Crystal & Space group & System & Functional & Remark & Result \\
\hline
amorphous In-Ga-O with In:Ga = 1:2 & - & Ga atom (with a share of the trapped electrons; neighbours O at 1.85, 1.92 and 1.92 Å; nearest metal In at 2.57 Å; 5.11 Å from the defect) at an O vacancy holding one H (charge -1; as H on metal; the missing O was bonded to 1 In and 3 Ga; nearest metals Ga at 1.4 Å, Ga at 2.0 Å, Ga at 2.3 Å, In at 3.1 Å and Ga at 3.3 Å) & r²SCAN ΔSCF & not checked against measurements; a learned potential made the glass; metals trap two of the electrons, and in HSE06 such forms are almost never as stable as charge +1; without the cell's charged background, about 0.2 eV higher per unit of positive charge & Ga 2p core-level shift (CLS) from the mean Ga binding energy in the pristine film -0.64 eV \\
β-Ga2O3(-201) capped with amorphous Al2O3 & - & Ga atom (bonded to 1 H at 1.75 Å and 3 O at 1.79 to 1.83 Å; bonded to the added H; 0.5 Å into the β-Ga2O3 from the interface) at an O vacancy with added 2 H (charge +2; 2.4 Å into the β-Ga2O3 from the interface) in a stack & r²SCAN ΔSCF on HSE06 geometries & atoms' shifts narrowly missed their lab check; one small model of the interface; the glass has partly ordered & Ga 2p XPS binding-energy shift relative to the mean peak position in defect-free β-Ga2O3 0.84 eV \\
amorphous In-Ga-Zn oxide (In:Ga:Zn = 1:4:1) & - & Ga atom (neighbours O at 1.82, 1.83, 1.85 and 1.88 Å; nearest metal Zn at 2.76 Å; 3.68 Å from the defect) at interstitial H (charge +1; as a hydroxyl; nearest metals Ga at 2.4 Å, Ga at 2.4 Å, Zn at 2.4 Å, Ga at 2.8 Å and Zn at 3.1 Å) & r²SCAN ΔSCF & not checked against measurements; a learned potential made the glass; without the cell's charged background, about 0.2 eV higher per unit of positive charge & Ga 2p core-level shift (CLS) from the mean Ga binding energy in the pristine film 0.23 eV \\
zinc-blende GaP & F-43m & vacancy of P, charge +3, atom: Ga with 3 P at 2.29 Å, 2.9 Å from the defect & r²SCAN ΔSCF & such values missed their lab check, which had only other elements; one k-point can split like atoms by about 0.3 eV; less sure, as charge may have moved towards the hole & Ga 2p core-level shift relative to the perfect crystal 1.40 eV; final-state term of the Ga 2p CLS (referenced to the defect-free bulk) -0.06 eV \\
amorphous multicomponent oxide with In, Ga and Zn cations in a mole ratio of 1:3:2 & - & Ga atom (neighbours O at 1.82, 1.86 and 1.93 Å; H at 1.55 Å; nearest metal Ga at 3.20 Å; 1.55 Å from the defect) at an O vacancy with one H 3.9 Å away (charge -1; as H on metal; the missing O was bonded to 2 Ga and 1 Zn; the metals nearest to the vacant site are Zn at 1.2 Å, Ga at 1.8 Å, Ga at 2.2 Å, Zn at 3.1 Å and Zn at 3.6 Å) & HSE06 ΔSCF on r²SCAN geometries & not checked against measurements; a learned potential made the glass; metals trap two of the electrons, and in HSE06 such forms are almost never as stable as charge +1; includes a lasting rearrangement of the glass; without the cell's charged background, about 0.2 eV higher per unit of positive charge & Ga 2p core-level shift (CLS) from the mean Ga binding energy in the pristine film -0.43 eV \\
zinc-blende gallium arsenide & #216 & Se_As-C_As complex, charge 0, atom: Ga with 1 C at 2.02 Å, 2 As at 2.49 Å and 1 Se at 2.69 Å, 2.0 Å from the defect & r²SCAN ΔSCF & such values missed their lab check, which had only other elements; one k-point can split like atoms by about 0.3 eV & Ga 2p core-level shift relative to the perfect crystal 0.24 eV; Ga 2p initial-state CLS vs. defect-free bulk 0.12 eV; final-state term of the Ga 2p CLS (referenced to the defect-free bulk) 0.12 eV \\
amorphous multicomponent oxide with In, Ga and Zn cations in a mole ratio of 1:2:1 & - & Ga atom (neighbours O at 1.79, 1.80, 1.88 and 1.90 Å; nearest metal Ga at 3.12 Å; 2.42 Å from the defect) at interstitial H (charge +1; as a hydroxyl; nearest metals Ga at 2.4 Å, Ga at 2.5 Å, Zn at 2.9 Å, In at 3.1 Å and Ga at 3.2 Å) & LAK ΔSCF on r²SCAN geometries & not checked against measurements; a learned potential made the glass; without the cell's charged background, about 0.2 eV higher per unit of positive charge & Ga 2p core-level shift (CLS) from the mean Ga binding energy in the pristine film 0.33 eV \\
amorphous In-Ga-Zn oxide (In:Ga:Zn = 3:1:1) & - & Ga atom (with a share of the trapped electrons; neighbours O at 1.86, 1.93 and 1.93 Å; nearest metal Ga at 2.45 Å; 2.62 Å from the defect) at interstitial H (charge -1; as a hydroxyl; nearest metals Zn at 2.5 Å, In at 2.6 Å, In at 2.6 Å, Ga at 2.6 Å and In at 2.9 Å) & LAK ΔSCF on r²SCAN geometries & not checked against measurements; a learned potential made the glass; metals trap two of the electrons, and in HSE06 such forms are almost never as stable as charge +1; includes a lasting rearrangement of the glass; without the cell's charged background, about 0.2 eV higher per unit of positive charge & Ga 2p core-level shift (CLS) from the mean Ga binding energy in the pristine film -0.49 eV \\
amorphous multicomponent oxide with In, Ga and Zn cations in a mole ratio of 1:3:6 & - & Ga atom (with a share of the trapped electrons; neighbours O at 1.85, 1.95, 1.95 and 2.12 Å; nearest metal In at 2.74 Å; 1.94 Å from the defect) at an O vacancy with one H 2.4 Å away (charge -1; as H on metal; the missing O was bonded to 2 In, 1 Ga and 1 Zn; the metals nearest to the vacant site are In at 1.7 Å, Ga at 1.9 Å, Zn at 2.3 Å, In at 2.6 Å and Zn at 3.4 Å) & r²SCAN ΔSCF & not checked against measurements; a learned potential made the glass; it may ionize in a larger cell; metals trap two of the electrons, and in HSE06 such forms are almost never as stable as charge +1; without the cell's charged background, about 0.2 eV higher per unit of positive charge & Ga 2p core-level shift (CLS) from the mean Ga binding energy in the pristine film -0.82 eV \\
amorphous Ga-Zn-O with Ga:Zn = 1:2 & - & Ga atom (neighbours O at 1.81, 1.84, 1.87 and 1.88 Å; nearest metal Zn at 2.68 Å), defect-free, quenched sample 6 & r²SCAN ΔSCF & not checked against measurements; a learned potential made the glass & Ga 2p core-level shift (CLS) from the mean Ga binding energy in the pristine film 0.13 eV \\
wurtzite gallium nitride & #186 & point defect Rh_Ga, charge +2, atom: Ga with 4 N at 1.92 to 2.02 Å, 3.2 Å from the defect & PBEsol ΔSCF on r²SCAN geometries & such values missed their lab check, which had only other elements & Ga 2p core-level shift relative to the perfect crystal 0.80 eV \\
epitaxial Al0.25Ga0.75N on GaN(0001) with no misfit strain relaxation & - & Ga atom (bonded to 3 N at 1.88 to 1.89 Å and 1 F at 2.19 Å; bonded to the added F; 0.9 Å into the GaN from the interface at the Ga face (0001) of GaN) at an N vacancy with added F (charge +2; 1.6 Å into the GaN from the interface at the Ga face (0001) of GaN) in a stack & r²SCAN ΔSCF on HSE06 geometries & atoms' shifts narrowly missed their lab check; one small model of the interface; the alloy is an ordered stand-in & change in the same atom's Ga 2p binding energy on introducing the defect 1.54 eV \\
β-Ga2O3 & C2/m & Zn on Ga's site next to a vacancy of O, charge -1, on the O site with 3 Ga at 1.84 to 1.94 Å and the Ga site with 6 O at 1.94 to 2.07 Å, atom: Ga with 3 O at 1.89 to 1.94 Å and 1 Ga at 2.49 Å, 1.6 Å from the defect & HSE06 ΔSCF on r²SCAN geometries & such values missed their lab check, which had only other elements & Ga 2p XPS chemical shift vs. the equivalent site in the defect-free crystal -0.70 eV; Ga 2p XPS chemical shift vs. the mean of all gallium sites in the defect-free crystal -0.65 eV \\
amorphous In-Ga-Zn oxide (In:Ga:Zn = 2:1:1) & - & Ga atom (neighbours O at 1.81, 1.85, 1.87 and 1.91 Å; nearest metal In at 3.02 Å), defect-free, quenched sample 8 & LAK ΔSCF on r²SCAN geometries & not checked against measurements; a learned potential made the glass & Ga 2p core-level shift (CLS) from the mean Ga binding energy in the pristine film 0.13 eV \\
amorphous multicomponent oxide with In, Ga and Zn cations in a mole ratio of 2:1:2 & - & metal with a share of the trapped electrons at an O vacancy (charge 0) & LAK ΔSCF on r²SCAN geometries & not checked against measurements; a learned potential made the glass; some sites may ionize in a larger cell; some sites include a lasting rearrangement of the glass & avg. ΔBE(Ga 2p) (16 Ga sites, vs. mean Ga BE of the defect-free film) -0.32 eV; Ga 2p BE shift vs. the defect-free film's Ga mean (lowest of 16 Ga sites) -0.96 eV; Ga 2p core-level binding energy shift relative to the Ga average in the defect-free film (maximum over 16 sites where the atom is Ga) 0.13 eV; Ga 2p XPS BE shift variability between sites where the probed atom is Ga (1 SD, n = 16) 0.29 eV; average Ga 2p binding energy shift of the 13 Ga atoms coordinated by 3 O, with respect to the Ga average in the defect-free film -0.36 eV \\
amorphous In-Ga-O with In:Ga = 1:5 & - & Ga atom (neighbours O at 1.82, 1.83 and 1.86 Å; H at 1.61 Å; nearest metal Ga at 3.02 Å; 1.61 Å from the defect) at an O vacancy holding one H (charge +1; as H on metal; the missing O was bonded to 1 In and 2 Ga; nearest metals Ga at 1.7 Å, In at 2.1 Å, Ga at 2.3 Å, Ga at 3.2 Å and Ga at 3.4 Å) & HSE06 ΔSCF on r²SCAN geometries & not checked against measurements; a learned potential made the glass; without the cell's charged background, about 0.2 eV higher per unit of positive charge & Ga 2p core-level shift (CLS) from the mean Ga binding energy in the pristine film 0.53 eV \\
amorphous Ga-Zn-O with Ga:Zn = 5:1 & - & Ga atom (with a share of the trapped electrons; neighbours O at 1.87, 1.87 and 1.91 Å; nearest metal Ga at 2.41 Å; 1.45 Å from the defect) at an O vacancy (charge 0; the missing O was bonded to 2 Ga and 1 Zn; nearest metals Ga at 1.4 Å, Ga at 1.6 Å, Zn at 2.3 Å, Ga at 2.8 Å and Ga at 3.2 Å) & LAK ΔSCF on r²SCAN geometries & not checked against measurements; a learned potential made the glass & Ga 2p core-level shift (CLS) from the mean Ga binding energy in the pristine film -0.43 eV \\
amorphous multicomponent oxide with In, Ga and Zn cations in a mole ratio of 3:2:1 & - & Ga atom (with a share of the trapped electrons; neighbours O at 1.88, 1.91 and 1.98 Å; nearest metal In at 2.63 Å; 1.59 Å from the defect) at an O vacancy holding one H (charge -1; as H on metal; the missing O was bonded to 2 In, 1 Ga and 1 Zn; nearest metals Ga at 1.6 Å, In at 2.1 Å, In at 2.2 Å, Zn at 2.9 Å and Zn at 3.0 Å) & HSE06 ΔSCF on r²SCAN geometries & not checked against measurements; a learned potential made the glass; it may ionize in a larger cell; metals trap two of the electrons, and in HSE06 such forms are almost never as stable as charge +1; without the cell's charged background, about 0.2 eV higher per unit of positive charge & Ga 2p core-level shift (CLS) from the mean Ga binding energy in the pristine film -0.77 eV \\
GaN capped with SiO2 on its polar surfaces & - & Ga atom (bonded to 3 N at 1.98 to 2.02 Å; 3.0 Å from the defect's centre; 0.6 Å into the GaN from the interface at the Ga face (0001) of GaN) at an O vacancy with added F (charge 0; spin moment 1 μB; 1.0 Å into the amorphous SiO2 from the interface at the Ga face (0001) of GaN) in a stack & PBEsol ΔSCF on HSE06 geometries & atoms' shifts narrowly missed their lab check; one small model of the interface; the mean of any spin-split line & change in the same atom's Ga 2p binding energy on introducing the defect -0.86 eV \\
zinc-blende GaSb & F-43m & vacancy of Sb next to interstitial H, charge +2, atom: Ga with 1 H at 1.59 Å and 3 Sb at 2.66 Å, 1.6 Å from the defect & HSE06 ΔSCF on r²SCAN geometries & such values missed their lab check, which had only other elements; one k-point can split like atoms by about 0.3 eV & Ga 2p core-level shift relative to the perfect crystal 0.22 eV \\
Al2O3/In0.5Ga0.5As(110) interface & - & Ga atom (bonded to 1 F at 2.02 Å and 3 As at 2.43 to 2.50 Å; bonded to the added F; 1.4 Å into the In0.5Ga0.5As from the interface) at a Ga dangling bond (backed by three As) with added F (charge 0; 0.6 Å into the In0.5Ga0.5As from the interface) in a stack & PBEsol ΔSCF on HSE06 geometries & atoms' shifts narrowly missed their lab check; one small model of the interface; the alloy is an ordered stand-in & change in the same atom's Ga 2p binding energy on introducing the defect 0.73 eV; initial-state component of the Ga 2p CLS vs. the same atom in the defect-free cell 0.49 eV; Ga 2p chemical shift due to final-state effects, relative to the same atom in the defect-free system 0.24 eV \\
amorphous Ga-Zn oxide (Ga:Zn = 2:1) & - & Ga atom (with a share of the trapped electrons; neighbours O at 1.88, 1.91 and 2.04 Å; nearest metal Zn at 2.37 Å; 5.64 Å from the defect) at interstitial H (charge -1; as a hydroxyl; nearest metals Ga at 2.4 Å, Ga at 2.4 Å, Ga at 2.6 Å, Ga at 2.9 Å and Ga at 3.0 Å) & LAK ΔSCF on r²SCAN geometries & not checked against measurements; a learned potential made the glass; metals trap two of the electrons; includes a lasting rearrangement of the glass; without the cell's charged background, about 0.2 eV higher per unit of positive charge & Ga 2p core-level shift (CLS) from the mean Ga binding energy in the pristine film -0.65 eV \\
amorphous multicomponent oxide with In, Ga and Zn cations in a mole ratio of 1:1:4 & - & Ga atom (with a share of the trapped electrons; neighbours O at 1.89, 1.92 and 1.92 Å; nearest metal Zn at 2.57 Å; 1.57 Å from the defect) at an O vacancy (charge 0; the missing O was bonded to 1 In, 1 Ga and 2 Zn; nearest metals Ga at 1.6 Å, Zn at 1.7 Å, In at 2.1 Å, Zn at 2.6 Å and Ga at 3.3 Å) & LAK ΔSCF on r²SCAN geometries & not checked against measurements; a learned potential made the glass & Ga 2p core-level shift (CLS) from the mean Ga binding energy in the pristine film -0.37 eV \\
HfO2/GaN(0001) interface & - & Ga atom (bonded to 3 N at 1.87 to 1.88 Å; 0.0 Å from the defect's centre; 1.2 Å into the GaN from the interface at the Ga face (0001) of GaN) at a Ga dangling bond (backed by three N) (charge +1; 1.2 Å into the GaN from the interface at the Ga face (0001) of GaN) in a stack & PBEsol ΔSCF on HSE06 geometries & atoms' shifts narrowly missed their lab check; one small model of the interface & ΔEB(Ga 2p) with respect to the mean EB inside the GaN without the defect 1.23 eV; Ga 2p ΔBE (initial-state part, ref. mean BE inside GaN without the defect) 1.25 eV; final-state contribution to the Ga 2p binding-energy shift relative to the mean line inside defect-free GaN -0.02 eV \\